Simulation summary

Formula & Space group & Case & Method & Remark & Result \\
\hline
α-quartz O$_{2}$Si & P3$_{2}$21, No. 154 & N interstitial defect, ground-state configuration in each charge state & r2SCAN & the supercell may bias an open shell's anisotropy; not checked against measurements & slope of the defect formation energy versus biaxial strain in the (001) plane (tensile positive) for charge state 0 -54 meV/%; strain sensitivity of the defect formation energy under [100] uniaxial tensile stress, signed minimum over orientations (q = 0) -40 meV/%; highest slope of formation energy vs. tensile strain among defect orientations, uniaxial stress along [100], charge 0 -4 meV/% \\
beta-N$_{4}$Si$_{3}$ & - & C on the Si site, ground-state configuration in each charge state & r2SCAN & the supercell may bias an open shell's anisotropy; not checked against measurements & strain derivative of the defect formation energy, dE_f/dε, for biaxial tension in the (001) plane, q = +1, E$_{F}$ at the VBM -65 meV/%; strain derivative of the defect formation energy for uniaxial stress along [100] (tensile strain positive), charge state +1, E$_{F}$ at the VBM, minimum over defect orientations -72 meV/%; strain coefficient of the formation energy (tension positive) for uniaxial loading along [100] with free lateral relaxation, most positive over orientations, charge +1, Fermi level at E$_{V}$ 72 meV/% \\
monoclinic HfO$_{2}$ & P2$_{1}$/c, No. 14 & vacancy on the O sublattice neighboring a vacancy on the O sublattice, ground-state configuration in each charge state & HSE06 & the supercell may bias an open shell's anisotropy; not checked against measurements & strain derivative of the defect formation energy, dE_f/dε, for biaxial tension in the (001) plane, q = +1, E$_{F}$ at the VBM 43 meV/%; dE^f/dε under [100] uniaxial tension, charge state +1, E$_{F}$ = E$_{V}$ 31 meV/% \\
GaInO$_{4}$Zn & P2/m, No. 10 & Re on the Ga site, ordered-cation model, ground-state structure for each q & r2SCAN & the supercell may bias an open shell's anisotropy; not checked against measurements & strain derivative of the defect formation energy, dE_f/dε, for biaxial tension in the (001) plane, q = +2, E$_{F}$ at the VBM 64 meV/%; dE^f/dε under [100] uniaxial tension, charge state +2, E$_{F}$ = E$_{V}$ 3 meV/% \\
β-Ga2O3 & C2/m & Pd on Ga's site, in its lowest form at each charge & HSE06 & the supercell may bias an open shell's anisotropy; not checked against measurements & strain derivative of the defect formation energy, dE_f/dε, for biaxial tension in the (001) plane, q = -1, E$_{F}$ at the VBM -157 meV/%; dE^f/dε under [100] uniaxial tension, charge state -1, E$_{F}$ = E$_{V}$ -35 meV/% \\
alpha-Al2O3 & R-3c & interstitial O next to interstitial O, in its lowest form at each charge & r2SCAN & the supercell may bias an open shell's anisotropy; not checked against measurements & strain derivative of the defect formation energy, dE_f/dε, for biaxial tension in the (001) plane, q = +2, E$_{F}$ at the VBM -442 meV/%; strain derivative of the defect formation energy for uniaxial stress along [100] (tensile strain positive), charge state +2, E$_{F}$ at the VBM, minimum over defect orientations -216 meV/%; strain coefficient of the formation energy (tension positive) for uniaxial loading along [100] with free lateral relaxation, most positive over orientations, charge +2, Fermi level at E$_{V}$ -107 meV/% \\
monoclinic O$_{2}$Zr & - & Re on the Zr site, ground-state configuration in each charge state & HSE06 & the supercell may bias an open shell's anisotropy; not checked against measurements & strain derivative of the defect formation energy, dE_f/dε, for biaxial tension in the (001) plane, q = +2, E$_{F}$ at the VBM 176 meV/%; dE^f/dε under [100] uniaxial tension, charge state +2, E$_{F}$ = E$_{V}$ 96 meV/% \\
bixbyite In$_{2}$O$_{3}$ & Ia$\bar{3}$, No. 206 & Fe on the In site, ground-state configuration in each charge state & DD-r2SCAN & the supercell may bias an open shell's anisotropy; not checked against measurements & min. slope of formation energy vs. (001) biaxial tensile strain across orientational variants of the defect, q = +1, E$_{F}$ = VBM 80 meV/%; upper bound over defect orientations of the formation energy change per unit tensile biaxial strain in the (001) plane, charge +1, Fermi level at VBM 95 meV/%; strain derivative of the defect formation energy for uniaxial stress along [110] (tensile strain positive), charge state +1, E$_{F}$ at the VBM, minimum over defect orientations -21 meV/%; strain coefficient of the formation energy (tension positive) for uniaxial loading along [110] with free lateral relaxation, most positive over orientations, charge +1, Fermi level at E$_{V}$ 78 meV/% \\